With LAK on r²SCAN geometries, we obtain for an O atom (bonded to 3 In and 1 Zn; 3.56 Å from the defect) (the higher in coupling of 2 such) at an O vacancy (charge +2; the missing O was bonded to 3 In; nearest metals In at 2.4 Å, In at 2.6 Å, In at 2.9 Å, In at 2.9 Å and Zn at 3.2 Å) in amorphous indium gallium zinc oxide with an atomic ratio of In:Ga:Zn = 10:1:1 (remark: such values missed their lab check; a learned potential made the glass) an electric quadrupole coupling constant C_Q of the O-17 nucleus of 3.57 MHz.